Formula & Case & Method & Remark & Result \\
\hline
SiCl$_{4}$/Si(100) adsorption system, bare p(2×2) substrate with buckled dimers & coverage 0.85 per nm², intact & r2SCAN+rVV10 & this method missed its lab check; at best metastable, as a reacted form is lower in r2SCAN+rVV10 & binding energy to the surface (negative if bound) -0.42 eV \\
adsorbed Cl atom on Cl-precovered Ru(0001), precoverage 7.9 × 10¹⁴ cm⁻² & 1.02 nm² cell & r2SCAN+rVV10//rev-vdW-DF2 & the same calculation in rev-vdW-DF2 missed its lab check on clean surfaces & ΔE$_{ads}$ (negative for stable adsorption) -2.60 eV; adsorption energy penalty vs. the clean surface (positive = weaker binding) 1.60 eV \\
HBr adsorbed on fluorinated rutile TiO2(110), with 5.2 terminal F and 5.2 bridging F per nm² & coverage 0.87 per nm², intact & r2SCAN+rVV10 & not checked against measurements; depends on the slab's thickness; the surface is metastable, as it has a lower form & binding energy to the surface (negative if bound) -0.22 eV \\
CO on hydroxyl-covered rutile SnO$_{2}$ (110) with μ1-OH and bridging OH densities of 4.7 and 4.7 nm⁻², respectively & coverage 0.78 per nm², intact & ωB97M-V//r2SCAN+rVV10 & not checked against measurements; depends on the slab's thickness & binding energy to the surface (negative if bound) -0.19 eV \\
HfI$_{4}$ on hydroxylated monoclinic HfO$_{2}$($\bar{1}$11) with 2.3 terminal and 2.3 bridging OH per nm² & coverage 0.76 per nm², intact & RPBE-D3//r2SCAN+rVV10 & not checked against measurements; at best metastable, as a reacted form is lower in r2SCAN+rVV10; a bond of the surface opens & binding energy to the surface (negative if bound) -2.38 eV \\
CoCp2 adsorbed on a free sheet of graphene & coverage 0.77 per nm², intact & r2SCAN+rVV10 & not checked against measurements & binding energy to the surface (negative if bound) -0.57 eV \\
H$_{2}$S on the bare iridium (111) surface & coverage 0.98 per nm², intact & RPA@PBEsol//r2SCAN+rVV10 & this method missed its lab check; at best metastable, as a reacted form is lower in r2SCAN+rVV10 & binding energy to the surface (negative if bound) -0.93 eV \\
SiH2(NHtBu)2 adsorbed on hydroxylated α-Al2O3(0001), with 15.3 bridging OH per nm² & coverage 0.73 per nm², intact & rev-vdW-DF2//r2SCAN+rVV10 & not checked against measurements & binding energy to the surface (negative if bound) -0.91 eV \\